First-principles data

near-interface Au_Si in the SiO2/Si(001) system, at a depth of 3.6 Å in the Si from interface 1 by r²SCAN (remark: one site in one model; shallow levels aren't counted) => equilibrium charge state at E_F = E_VBM of Si 0.00 e, stable charge state with the Fermi level at the conduction band minimum of Si -1 e
Si dangling bond plus S, back-bonded to two Si and one O, near the interface of a HfO2/SiO2 stack on Si(001), at a depth of 0.6 Å in Si, measured from interface 1 between its upper (001) face and SiO2 by HSE06 (remark: one site in one model; shallow levels aren't counted; a lower structure may be missing; the passivant also bonds to other atoms; its rebonding leaves an atom further out short of a bond) => equilibrium charge state at E_F = E_VBM of Si 0.00 e, stable charge state with the Fermi level at the conduction band minimum of Si -1 e